{"compound": "ScInN2", "space_group": "P4/mmm, No. 123", "method": "DFT (PBEsol)", "CBM effective mass [mₑ]": 0.11}
{"compound": "Ga3PAs2", "space_group": "P63mc, No. 186", "method": "DFT (PBEsol)", "CBM effective mass [mₑ]": 0.15}
{"compound": "LiC", "space_group": "Immm", "system": "-2% biaxial strain in the (001) plane", "method": "GLLB-SC", "remark": "doubtful", "CBM effective mass [mₑ]": 0.73}
{"compound": "AuAsP2Se7", "space_group": "C2", "method": "r²SCAN+rVV10", "CBM effective mass [mₑ]": 0.40}
{"compound": "GeSi5N8", "space_group": "Pm", "method": "DFT (PBE)", "CBM effective mass [mₑ]": 0.46}
{"compound": "ScIn2GaO6", "space_group": "R3, No. 146", "system": "+1.5% biaxial strain parallel to (0001), zero out-of-plane strain", "method": "DFT (PBEsol)", "CBM effective mass [mₑ]": 0.26}
{"compound": "Na2TaNbO6", "space_group": "P4/mmm, No. 123", "system": "-4.5% [100] uniaxial strain", "method": "DFT (PBEsol)", "remark": "doubtful", "CBM effective mass [mₑ]": 0.38}
{"compound": "Na5LiS6", "space_group": "Amm2, No. 38", "system": "(001) biaxial strain, ε = -1.5%", "method": "DFT (PBE)", "CBM effective mass [mₑ]": 0.35}